Calculated properties

According to vdW-DF-C09, hexagonal AuAgBa2As2 (P-6m2, no. 187) has a DOS near E_F (about ±0.2 eV) of 0.023 states/eV per atom. At the rVV10 level, trigonal Ga2K2S3Te (P3m1, no. 156) (under an applied pressure of 1 GPa) shows a DOS near E_F (about ±0.2 eV) of 0.552 states/eV per atom. According to N12, tetragonal ordered Zr0.5Ti0.5Au4 (P4/m, no. 83) (remark: doubtful) has a DOS near E_F (about ±0.2 eV) of 0.576 states/eV per atom. At the DFT-LDA level, orthorhombic IrTi5 (Cmmm, no. 65) shows a DOS near E_F (about ±0.2 eV) of 1.400 states/eV per atom. At the DFT-LDA level, Al2ScZn (F-43m) (on the lattice of Mg2ScZn) (remark: doubtful) shows a DOS near E_F (about ±0.2 eV) of 0.737 states/eV per atom and a mean carrier speed at the Fermi energy of 5.837 10⁵ m/s. At the TASK level, trigonal Ga2InPSb2 (P3m1, no. 156) (lattice parameters set to InGa2PAs2 values) shows a DOS near E_F (about ±0.2 eV) of 0.049 states/eV per atom. According to DFT (PBEsol), tetragonal Al2Ir2LaB (P4/mmm, no. 123) has a DOS near E_F (about ±0.2 eV) of 0.676 states/eV per atom, an arithmetic mean of the Voigt and Reuss shear moduli of 78.20 GPa, a Hill-averaged Young's modulus of 200.3 GPa, a stiffness matrix element C11 of 319.3 GPa, a stiffness matrix element C12 of 91.95 GPa and a stiffness matrix element C13 of 83.66 GPa. According to HISS, hexagonal TiC (P-6m2, no. 187) has a DOS near E_F (about ±0.2 eV) of 0.098 states/eV per atom. According to DFT-LDA, tetragonal SnCdS2 (P4/mmm, no. 123) has a DOS near E_F (about ±0.2 eV) of 0.192 states/eV per atom and a mean carrier speed at the Fermi energy of 6.708 10⁵ m/s. According to rVV10, Pb2MnO2Cl2 (I4/mmm) has a DOS near E_F (about ±0.2 eV) of 0.305 states/eV per atom, a spin polarisation near the Fermi level of -56.27 %, an arithmetic mean of the Voigt and Reuss shear moduli of 21.99 GPa, a Hill-averaged Young's modulus of 58.07 GPa, a stiffness matrix element C11 of 87.79 GPa and a stiffness matrix element C12 of 59.70 GPa. According to HSE06 hybrid DFT, hexagonal ZnNb2C (P6_3/mmc, no. 194) ((10-10) in-plane biaxial strain of -1%) has a DOS near E_F (about ±0.2 eV) of 0.233 states/eV per atom, an elastic strain energy of 2.523 meV atom⁻¹ and an average of the two in-plane principal stresses (tension taken as positive) of -2.943 GPa. At the DFT (PBEsol) level, trigonal Bi2SrSe6 (P-31m, no. 162) shows a DOS near E_F (about ±0.2 eV) of 0.514 states/eV per atom.